{"formula": "Mg3BN3", "sg": "P63/mmc", "case": "wavelength: 470, thickness: 500, diameter: 20, bias: 1.2, gap: HSE06, bands: semilocal", "xc": "HSE06, without spin-orbit coupling", "computed band gap in the photodiode [eV]": 2.59}
{"formula": "Li4Al3NbO8", "sg": "P63/mmc", "xc": "DFT-r2SCAN", "bulk modulus [GPa]": 156}
{"formula": "spinel CdIn2Se4", "sg": "Fd-3m", "case": "temperature: 300", "xc": "r²SCAN+rVV10", "lattice thermal conductivity along c at 300 K by the Boltzmann equation in r2SCAN [W/(m K)]": 2.84}
{"formula": "Pd6Ag5Zn", "sg": "P4/mmm", "xc": "r²SCAN, harmonic", "lowest optical phonon at Γ (negative if imaginary) by r2SCAN [cm⁻¹]": 37, "highest phonon at Γ without the LO shift by r2SCAN [cm⁻¹]": 222, "lowest phonon among the waves that double the cell (negative if imaginary) by r2SCAN [cm⁻¹]": 19, "most imaginary phonon (negative, or 0 if there is none) by r2SCAN [cm⁻¹]": 0, "top of the phonon spectrum by r2SCAN [cm⁻¹]": 232, "mean phonon frequency by r2SCAN [cm⁻¹]": 131}